DFT results

Task: estimate the DFT-r2SCAN result for a freestanding 1.77 nm thick membrane with (100) surface orientation, made of cobalt disilicide (CoSi2) in Fm-3m (13 atomic layers, both faces Si-terminated, 300 K, current along [011], by projection on atomic spheres).
Answer: share of the ballistic conductance (layer 1 from the top, Si) 7.3 %, share of the ballistic conductance (layer 2 from the top, Co) 14.1 %, share of the ballistic conductance (layer 3 from the top, Si) 2.8 %, share of the ballistic conductance (layer 4 from the top, Co) 10.5 %, share of the ballistic conductance (layer 5 from the top, Si) 2.9 % and share of the ballistic conductance (layer 6 from the top, Co) 10.9 %

Q: What does DFT-r2SCAN give for a suspended 1.26 nm diameter [110]-oriented nanowire of molybdenum disilicide (MoSi2) in I4/mmm (42 atoms per repeat, as Mo14Si28, 300 K, current along the wire, by projection on atomic spheres) (remark: magnetic here, unlike the bulk, perhaps spuriously; functionals differ widely on its moments; its moments gain little, and may vanish with more k-points)?
A: The share of the ballistic conductance (on the undercoordinated atoms) is 84.0 %.

Task: estimate the DFT-r2SCAN result for a free-standing 1.07 nm diameter [001] nanowire of NiSi in Pnma (42 atoms per repeat, as Ni21Si21, 300 K, current along the wire, by projection on atomic spheres) (remark: partly reconstructed from the ideal cut).
Answer: share of the ballistic conductance (on the undercoordinated atoms) 72.0 %

Task: estimate the DFT-r2SCAN result for a free-standing 0.73 nm thick (11-20) film of WC in P-6m2 (5 atomic layers, 300 K, current along [0001], by projection on atomic spheres) (remark: magnetic here, unlike the bulk, perhaps spuriously; functionals differ widely on its moments).
Answer: share of the ballistic conductance (layer 1 from the top, W/C) 28.2 %, share of the ballistic conductance (layer 2 from the top, W/C) 14.4 %, share of the ballistic conductance (layer 3 from the top, W/C) 14.7 %, share of the ballistic conductance (layer 4 from the top, W/C) 14.5 % and share of the ballistic conductance (layer 5 from the top, W/C) 28.2 %